α-cristobalite SiO$_{2}$(101) slab bearing 4.9 single silanols (≡Si-OH) per square nanometer of surface, band of the Si-O stretch of OH bonded to Si (mixed with the bend of OH bonded to Si; motion of the slab's own bonds; the higher in wavenumber of 2 such; one mode per cell) at the reacting site after the step O-Hf(C5H5)(NMe2)2* → O-HfH(C5H5)(NMe2)* + MeN=CH2 (earlier: HfCp(NMe2)3 binds at O-H and loses NMe2 as HNMe2), slab model with a cell area of 1.6 nm² | r2SCAN+rVV10 (remark: such values missed their lab check in r2SCAN+rVV10; the product may have lower forms) | harmonic frequency: 986 cm-1